Computed values

Formula	Symmetry	Theory	Result
TaMoB2	R-3m, no. 166	MACE-MPA-0 (machine-learned potential)	mean atomic volume 11.7 A^3/atom
CaSrSn2O6	P4/mmm	rigid-ion Morse (force field)	lowest optical phonon frequency at Γ (imaginary shown as negative) -36.26 cm⁻¹